[r2SCAN+rVV10] adsorbed PH3 on hydroxylated bixbyite-type In2O3(111), 3.4 bridging OH/nm², associative (non-dissociative) adsorption at 0.56 nm⁻²: shortest bond length between an P atom of the adsorbate and an In atom of the surface = 2.76 Å, largest P-H bond length change upon adsorption = -0.014 Å